Calculated properties

Crystal & Case & Theory & Remark & Energy to release H into an interstitial site 5.1 Å into GaN, Fermi level at the GaN conduction-band minimum [eV] \\
\hline
nitrogen vacancy with an added hydrogen atom near the interface of Al2O3 deposited on GaN(0001) & interface 1 (Al2O3 on Ga-polar GaN(0001)), 1.5 Å into the GaN & HSE06 & one site in one model; the defect moves or rebonds away from this site; includes a wider rearrangement of the stack; its depth differs with its charge; not checked against measurements & 1.30 \\